First-principles data

## TaNi4Al5 in P4/mmm
r²SCAN+rVV10 results
electronic DOS in a window of about ±0.2 eV centered on the Fermi energy: 0.367 states/eV per atom

## Cr2SiMoC4 in P3m1, on the lattice of Ti2SiMoC4
r2SCAN results
electronic DOS in a window of about ±0.2 eV centered on the Fermi energy: 0.451 states/eV per atom
electron spin polarization in an energy window around EF: 27.61 %
highest spin moment of any atom: 2.168 Bohr magnetons

## TaMoRu3Ag3 in P-6m2
OFR2 results
electronic DOS in a window of about ±0.2 eV centered on the Fermi energy: 0.818 states/eV per atom

## Hf2TaIn in P4/mmm
SCAN+rVV10 results
electronic DOS in a window of about ±0.2 eV centered on the Fermi energy: 0.834 states/eV per atom
average electron speed at the Fermi level: 4.032 10⁵ m/s

## TaIrPdNi in I-4m2
HSE06 results
electronic DOS in a window of about ±0.2 eV centered on the Fermi energy: 0.406 states/eV per atom
average electron speed at the Fermi level: 5.161 10⁵ m/s

## SrYCd4 in I-4m2, on the lattice of SrYGa4
r²SCAN+SOC results
electronic DOS in a window of about ±0.2 eV centered on the Fermi energy: 0.778 states/eV per atom

## Ba2MgIn3 in Cm, at 1 GPa
HSE12s+SOC results
electronic DOS in a window of about ±0.2 eV centered on the Fermi energy: 0.444 states/eV per atom

## GeV3C3Sn in Amm2
r2SCAN results
electronic DOS in a window of about ±0.2 eV centered on the Fermi energy: 0.631 states/eV per atom
GH: 37.28 GPa
polycrystalline Young's modulus (Hill): 102.7 GPa
ν_VRH: 0.377
longitudinal acoustic velocity (polycrystalline average): 5.923 km s⁻¹
speed of sound (shear waves, polycrystal): 2.633 km s⁻¹

## MgAu2Al in P4/mmm
PBEsol results
electronic DOS in a window of about ±0.2 eV centered on the Fermi energy: 0.259 states/eV per atom
average electron speed at the Fermi level: 12.25 10⁵ m/s
GH: 31.88 GPa
polycrystalline Young's modulus (Hill): 87.61 GPa
elastic stiffness c11: 182.0 GPa
elastic stiffness c12: 63.77 GPa

## Sc4NO3 in Pm-3m
OFR2 results
electronic DOS in a window of about ±0.2 eV centered on the Fermi energy: 0.319 states/eV per atom

## hexagonal titanium diboride, -2.25% uniaxial strain along [11-20]
PBEsol results
electronic DOS in a window of about ±0.2 eV centered on the Fermi energy: 0.129 states/eV per atom
strain energy: 8.951 meV/atom
uniaxial tensile stress (negative in compression): -15.38 GPa

## Ti4TaPd3 in P4/mmm
r²SCAN+SOC results
electronic DOS in a window of about ±0.2 eV centered on the Fermi energy: 1.074 states/eV per atom